1. Co5Ag2Cu in P3m1: DFT (LDA) density of states within about 0.2 eV of the Fermi level 0.906 states/eV per atom, spin polarisation near the Fermi level -59.77 %, largest spin moment on one atom 1.622 μB
2. CoNi<sub>2</sub>Cu<sub>3</sub> in Pmmm, ε_[010] = -1%, uniaxial: LDA (VWN) net magnetic moment 0.44 μB/atom
3. W2RuFe3 in Ama2, -0.5% biaxial strain in the (010) plane: DFT-PBEsol net magnetic moment 0.37 μB/atom
4. CdCu<sub>5</sub>O<sub>6</sub> in P3m1: DFT-PBE volume 12.5 Å³/atom
5. LiBaGaF<sub>6</sub> in P312: DFT-PBE calculated smallest direct gap 6.195 eV
6. B3PAs2 in Imm2, +2.4% biaxial strain in the (100) plane, other dimensions held: PET-MAD-S 1.6 (machine-learned potential) energy relative to the unstrained cell 16.59 meV/atom, mean in-plane stress, positive in tension 8.096 GPa
7. Zn4TeSe2S in P-42m: PW91 lowest optical phonon at the zone centre (negative if imaginary) 47.88 cm⁻¹
8. InScN2 in P3m1: DFT (LDA) (remark: doubtful) hole mass (harmonic mean over directions) 0.589 m_e